Computed values

## Ti2Co3NiAl6 in I4mm
DFT (PBEsol) results
density of states within about 0.4 eV of the Fermi level: 0.638 states/eV per atom

## Hf3Rh6Zn2Ga in Immm, orthorhombic
HSEsol results
density of states within about 0.4 eV of the Fermi level: 0.322 states/eV per atom

## antiperovskite Ni3ZnC
hybrid DFT (HSE06) results
density of states within about 0.4 eV of the Fermi level: 0.534 states/eV per atom

## ZrTi2C in C2/m
DFT-LDA results
density of states within about 0.4 eV of the Fermi level: 0.971 states/eV per atom